Simulation summary

1. Pbcn Hf0.5Zr0.5O2 (100) slab in vacuum (6 cation layers), indexed on a 4.9 × 5.7 × 5.2 Å cell, Hf and Zr in alternate planes, at -3% biaxial strain, bare: r²SCAN+rVV10 (remark: not checked against measurements; it may have no barrier to the lower form; only metastable) magnitude of the cation off-centring relative to the anions, parallel to the surface, at the centre of the film 0.081 Å, absolute value of the out-of-plane polar displacement u_OOP (cations relative to anions, slab centre) 0.017 Å